Simulation summary

derived from HSE06, and from the study of doping limits (r²SCAN, against HSE06's band edges) run on Ca3Ga3N5 (space group P-1) finished: energy difference between the n-type and p-type doping limits = 1.82 eV
derived from HSE06, and from the study of doping limits (r²SCAN, against HSE06's band edges) run on KSi3As3 (space group Pbam) finished: energy difference between the n-type and p-type doping limits = 2.14 eV
derived from HSE06, and from the study of doping limits (r²SCAN, against HSE06's band edges) run on In2AlN3 (space group Cmc21) finished: energy difference between the n-type and p-type doping limits = 3.56 eV
derived from HSE06, and from the study of doping limits (r²SCAN, against HSE06's band edges) run on Ba₃InAs₃ (space group Pnma) finished: energy difference between the n-type and p-type doping limits = 1.39 eV
derived from HSE06, and from the study of doping limits (r²SCAN, against HSE06's band edges) run on Zn₂SnGeSb₄ (space group I4̄) finished: energy difference between the n-type and p-type doping limits = 0.84 eV
derived from HSE06, and from the study of doping limits (r²SCAN+rVV10, against HSE06's band edges) run on CsLa₂CuSe₄ (space group Cmcm) finished: energy difference between the n-type and p-type doping limits = 1.64 eV
derived from HSE06, and from the study of doping limits (r²SCAN+rVV10, against HSE06's band edges) run on Cd2ZnTe3 (space group Cc) finished: energy difference between the n-type and p-type doping limits = 2.18 eV
derived from HSE06, and from the study of doping limits (r²SCAN, against HSE06's band edges) run on chalcopyrite ZnSiAs2 (space group I-42d) finished: energy difference between the n-type and p-type doping limits = 1.69 eV